First-principles data

underdense amorphous InGaZnO$_{4}$ of density 5.53 g/cm³, O atom (bonded to 1 In and 2 Ga; 3.13 Å from the defect) at an O vacancy holding two H (charge 0; as two H on metals; the missing O was bonded to 3 In and 1 Ga; nearest metals Ga at 1.9 Å, In at 2.3 Å, In at 2.4 Å, In at 2.8 Å and In at 3.6 Å) | r2SCAN (remark: not checked against measurements; a learned potential made the glass; includes a lasting rearrangement of the glass; with the core hole its sign may differ) | ΔE$_{B}$(O 1s, initial state) with respect to the pristine-film O average 0.33 eV | initial-state O 1s core-level binding energy shift relative to the same atom in the defect-free structure -0.04 eV